Simulation summary

transition-state theory on optB88-vdW//r²SCAN+rVV10 (no better than guessing on published processes) gives the initial uptake of bis(ethylcyclopentadienyl)ruthenium after the inhibitor hexamethyldisilazane (100 Pa; a full layer wherever it stays) on bare Ru(0001) versus amorphous Si3N4 with 4.3 NH2 and 4.3 NH per nm² (precursor at 10 Pa) (remark: r2SCAN+rVV10 missed its lab check on sticking probabilities; first steps on ideal surfaces, not a film's selectivity; one patch of a glass that a learned potential made; the slab has a lower form; this approach missed its lab check on selectivity; uptake on Ru(0001) is rough; uptake on Si3N4 is rough) a log10[uptake rate on Ru(0001) / uptake rate on Si$_{3}$N$_{4}$] at 150 °C of 13.0, a log10[uptake rate on Ru(0001) / uptake rate on Si$_{3}$N$_{4}$] at 250 °C of 10.5 and a log10[uptake rate on Ru(0001) / uptake rate on Si$_{3}$N$_{4}$] at 350 °C of 8.8.